Calculated properties

[PBEsol] NaYbS2 (R-3m, rhombohedral), neutral interstitial Xe atom (Xe(i)), supercell size: 28 atoms, reference: pure elements: formation energy = 5.38 eV
[PET-OMat-S (machine-learned potential)] Sr2SnSbP2 (P4mm, tetragonal): elastic constant C44 = 14.82 GPa
[PET-OMat-S (machine-learned potential)] Sr4AlGa3Si4H4 (P3m1, trigonal): shear modulus (Hill average) = 42.52 GPa, Young's modulus (Hill average) = 99.89 GPa, elastic constant C11 = 137.6 GPa, elastic constant C12 = 32.10 GPa, elastic constant C13 = 22.68 GPa, elastic constant C33 = 63.85 GPa
[LDA] Sc2TiSiO7 (Cm, monoclinic), (010)-oriented surface, slab thickness = 8.6 Å: electron affinity = 2.77 eV
[PBEsol] MgSnGe2O4, sheet (remark: doubtful): ionization potential = 5.22 eV
[PBE] Ca4SnPbO8 (P2/m, monoclinic): formation energy = -2.32 eV/atom
[r2SCAN+SOC] W2MoSi6 (Fmmm), neutral W vacancy, 27-atom cell: density of states within about 0.4 eV of the Fermi level = 0.144 states/eV per atom
[PBE] Mo2AsP (Pmc21, orthorhombic), (010)-oriented surface, slab thickness = 19.2 Å: density of states within about 0.2 eV of the Fermi level = 0.647 states/eV per atom
[PBEsol] aluminum selenide (Cc, monoclinic), Sb substituting for Se (Sb(Se)) (site 1 of 3), x_Sb = 16.7% (remark: doubtful): net spin moment of the cell = 0.366 μB, largest spin moment on one atom = 0.101 μB
[MACE-MPA-0 (machine-learned potential)] platinum (Fm-3m, cubic), (001)-oriented surface, slab thickness = 13.9 Å: surface energy = 2.04 J/m2 [expt.: Pt (Fm-3m): mean surface energy 2.28 J/m² (solid at melting point)]
[PBEsol] MnFe2Co2 (Immm, orthorhombic), (001)-oriented surface, slab thickness = 12.3 Å (remark: doubtful): mean distance to the nearest neighbour = 2.402 Å, distance between the film's outermost nuclei = 10.90 Å, shortest distance between two atoms = 2.372 Å
[MACE-MPA-0 (machine-learned potential)] Ni4AuCuSn2 (R-3m, rhombohedral): bulk modulus = 154 GPa